LAK on r2SCAN geometries run on am-InGaZnO4, O atom (neighbours Zn at 2.04 Å (which has 4 O), In at 2.11 Å (4 O), In at 2.16 Å (5 O), In at 2.22 Å (6 O); 3.15 Å from the defect) at an O vacancy (charge +1; the missing O was bonded to 1 In and 2 Ga; nearest metals Ga at 2.2 Å, In at 2.3 Å, Ga at 2.9 Å, In at 2.9 Å and Zn at 3.6 Å) (remark: a learned potential made the glass; this form is never the stable one in HSE06) finished: net s spin on the atom (in its PAW sphere) = 0.005 electrons, net p spin on the atom (in its PAW sphere) = 0.055 electrons